{"compound": "Fe₂Pd₃Pt₃", "space_group": "Fmm2", "method": "DFT-LDA", "remark": "doubtful: it includes the strain energy of another functional's geometry", "alloy formation enthalpy from the Pmmm parent compounds FePd₃ and FePt₃ [meV/atom]": -35.37}